Computed values

Q: What does HSE06-D3//r2SCAN+rVV10 give for the SiCl4/amorphous SiO2 adsorption system, dried surface with strained, exposed silicon and 1.4 free OH per nm² (undissociated, 0.69 molecules/nm²) (remark: the same calculation in r2SCAN+rVV10 missed its lab check; one small patch, and a learned potential made the glass; the surface is metastable, as it has a lower form; at best metastable, as a reacted form is lower in r2SCAN+rVV10)?
A: The energy of adsorption, negative when adsorption is favorable is -0.71 eV.